| Crystal | Space group | System | Theory | Ionization potential [eV] |
|---|---|---|---|---|
| ordered Cd0.8Hg0.2O | I4/m, No. 87 | (001) slab, 4.7 Å thick film | HSE | 5.52 |
| LaYO4 (lanthanum yttrium oxide) | Cm, No. 8 | (010) slab, 5.9 Å thick film | EV93 | 3.22 |